At the r²SCAN+U+rVV10 level, the (302) surface of CaFe2O4 [Pnma] shows a surface energy σ of 1.63 J/m². At the r²SCAN+rVV10 level, the Cd4SiSe6 (110) surface [#9] shows a surface energy σ of 0.51 J/m². According to DFT-r2SCAN, the Ti2VC2 (01-15) surface [#166] has a surface energy σ of 1.94 J/m². At the r²SCAN+rVV10 level, the (101) surface of LiCd2GaS4 [I-42m] shows a surface energy σ of 0.68 J/m². According to DFT-r2SCAN, the ordered Mg0.5Cd0.5Se0.5S0.5 (120) surface [#33] has a surface energy σ of 0.46 J/m². According to r²SCAN+D4, the (01-1) surface of VS2Cl2 [P-1] has a surface energy σ of 0.21 J/m². At the DFT-r2SCAN level, the (110) surface of LuNiSi2 [Cmcm] (no spin) shows a surface energy σ of 1.60 J/m². According to DFT-r2SCAN, the cotunnite-type calcium fluoride (001) surface has a surface energy σ of 0.66 J/m². When CaF2 (fluorite, Fm-3m) is measured, the surface energy is 0.45 J/m² (controlled cleavage). At the DFT-PBEsol level, the (11-22) surface of Nb5Si3B [P63/mcm] shows a surface energy σ of 2.66 J/m². According to DFT-r2SCAN, the Ta4CoBe (210) surface [#124] (without spin polarization) has a surface energy σ of 2.95 J/m². At the DFT-r2SCAN level, the SrPtSi3 (103) surface [#107] shows a surface energy σ of 1.07 J/m². According to DFT-r2SCAN, the Nd3SbO7 (110) surface [#63] (remark: may be polar) has a surface energy σ of 1.67 J/m². At the DFT-r2SCAN level, the Ba2Ru7O18 (01-1) surface [#2] (remark: may be polar) shows a surface energy σ of 1.07 J/m². At the DFT-r2SCAN level, the (001) surface of K3Au5In [Imma] shows a surface energy σ of 0.45 J/m². At the DFT-r2SCAN level, the (11-23) surface of Sr9Ca17SnO27 [R3m] (remark: may be polar) shows a surface energy σ of 1.34 J/m². According to r²SCAN+rVV10, the (11-20) surface of NaOCN [R3m] has a surface energy σ of 0.33 J/m². According to DFT-r2SCAN, the (211) surface of Nb4ZnSi [P4/mcc] has a surface energy σ of 2.41 J/m². At the DFT-r2SCAN level, the (112) surface of CuAu-ordered Ga2AsP [P-4m2] shows a surface energy σ of 0.80 J/m². At the DFT-r2SCAN level, the Cu3TiSe4 (211) surface [#215] shows a surface energy σ of 0.54 J/m². According to DFT-r2SCAN, the Ti2Cr3Si (21-30) surface [#194] (without spin polarization) has a surface energy σ of 2.82 J/m². According to DFT-r2SCAN, the (10-10) surface of Hf3SiC2 [P63/mmc] has a surface energy σ of 2.06 J/m². At the DFT-r2SCAN level, the (011) surface of Mn5Fe5Si6 [Amm2] shows a surface energy σ of 2.04 J/m². At the DFT-r2SCAN level, the HfZrO (01-11) surface [#156] shows a surface energy σ of 1.71 J/m². At the r²SCAN+rVV10 level, the (110) surface of Ga2GeS [I-42d] shows a surface energy σ of 0.79 J/m². According to DFT-r2SCAN, the Nb5Sn (110) surface [#65] has a surface energy σ of 2.14 J/m². At the DFT-r2SCAN level, the (10-10) surface of Li2BaPt3 [P6/mmm] shows a surface energy σ of 1.03 J/m². At the DFT-r2SCAN level, the Zn15Be16SnTe32 (111) surface [#119] shows a surface energy σ of 0.30 J/m². At the DFT-r2SCAN level, the (111) surface of Pd2Te [Cmc21] (remark: perhaps lowered by a distortion) shows a surface energy σ of 0.49 J/m². At the DFT-r2SCAN level, the (210) surface of La3SiBr3 [I4132] shows a surface energy σ of 0.54 J/m². At the r²SCAN+rVV10 level, the Nb2O2(Se2O5)(SeO3)2 (010) surface [#7] shows a surface energy σ of 0.75 J/m². At the DFT-r2SCAN level, a (331)-oriented surface of holmium pyrogermanate (Ho2Ge2O7) [#227] (remark: may be polar) shows a surface energy σ of 1.63 J/m². According to DFT-r2SCAN, the ordered Hf0.0625Zr0.9375O2 (100) surface [#121] (remark: perhaps lowered by a distortion) has a surface energy σ of 2.41 J/m².